DFT results

Hf-substitutional Cr in freestanding ML 1T-HfS2
functional: HSE
remark: depends on the cell's size; a hybrid suits the metal reservoir poorly; not checked against measurements
formation energy when neutral (from bcc Cr and hcp Hf): 3.97 eV

sulfur atom replacing selenium in a free-standing 2H-WSe2 monolayer
functional: rev-vdW-DF2
remark: a lower bound, as the guest's own compounds aren't counted; not checked against measurements
E^f[D^0] at the W-rich limit, with α-S as the S reservoir: -1.24 eV
E^f[D^0] at the Se-rich limit, with α-S as the S reservoir: -0.50 eV

S-substitutional Cl in freestanding ML 1T-SnS2
functional: HSE
remark: depends on the cell's size; a lower bound, as the guest's own compounds aren't counted; not checked against measurements
neutral defect formation energy (Sn-rich, Cl from Cl2 gas): -0.60 eV
neutral defect formation energy (S-rich, Cl from Cl2 gas): 0.08 eV

N on S's site beside N on S's site across the layer in free-standing monolayer 2H-MoS2
functional: HSE
remark: a lower bound, as the guest's own compounds aren't counted; not checked against measurements
neutral defect formation energy (Mo-rich, N from N2 gas): 0.94 eV
neutral defect formation energy (S-rich, N from N2 gas): 3.87 eV